First-principles data

Y2RhPtGa4 (space group Amm2) was studied in r2SCAN, where its average Bader volume of Y equals 15.1 Å³, its average Bader volume of Rh equals 21.9 Å³, its average Bader volume of Pt equals 24.5 Å³ and its average Bader volume of Ga equals 17.3 Å³.
Rb2UBr4Cl2 (space group C2/m) was studied in r²SCAN+U, where its average Bader volume of Rb equals 30.8 Å³, its average Bader volume of U equals 19.6 Å³, its average Bader volume of Br equals 41.3 Å³ and its average Bader volume of Cl equals 34.5 Å³.
Within r²SCAN+rVV10, triclinic La6OsCl10 (space group P-1) is found to have an average Bader volume of La of 23.3 Å³, an average Bader volume of Os of 36.4 Å³ and an average Bader volume of Cl of 31.8 Å³.
Within r2SCAN, tetragonal Zr2As (space group I4/mmm) is found to have an average Bader volume of Zr of 16.8 Å³ and an average Bader volume of As of 25.5 Å³.
triclinic InPuSn2Cl8 (space group P-1) was studied in r²SCAN+U, where its average Bader volume of In equals 32.5 Å³, its average Bader volume of Pu equals 20.9 Å³, its average Bader volume of Sn equals 26.0 Å³ and its average Bader volume of Cl equals 33.8 Å³.
Within r²SCAN+rVV10, monoclinic Rb2MgNpS4 (space group P2/m) is found to have an average Bader volume of Rb of 26.7 Å³, an average Bader volume of Mg of 6.2 Å³, an average Bader volume of Np of 19.1 Å³ and an average Bader volume of S of 32.0 Å³.
orthorhombic Y3Pt5 (space group Cmcm) was studied in r2SCAN, where its average Bader volume of Y equals 13.8 Å³ and its average Bader volume of Pt equals 23.2 Å³.
monoclinic Pt2Ag3 (space group Pm) was studied in r2SCAN, where its average Bader volume of Pt equals 17.6 Å³ and its average Bader volume of Ag equals 15.5 Å³.
tetragonal Li2EuHfF8 (space group I-4) was studied in r2SCAN, where its average Bader volume of Li equals 3.2 Å³, its average Bader volume of Eu equals 17.4 Å³, its average Bader volume of Hf equals 9.3 Å³ and its average Bader volume of F equals 14.1 Å³.
Within r2SCAN, tetragonal ScFeCoP2 (space group I-4m2) is found to have an average Bader volume of Sc of 10.2 Å³, an average Bader volume of Fe of 10.8 Å³, an average Bader volume of Co of 10.9 Å³ and an average Bader volume of P of 15.3 Å³.
cubic V6FeGe (space group Pm-3) was studied in r2SCAN, where its average Bader volume of V equals 11.5 Å³, its average Bader volume of Fe equals 15.9 Å³ and its average Bader volume of Ge equals 18.1 Å³.
tetragonal Y3TiPt12 (space group P4/mmm) was studied in r2SCAN, where its average Bader volume of Y equals 12.1 Å³, its average Bader volume of Ti equals 8.9 Å³ and its average Bader volume of Pt equals 18.4 Å³.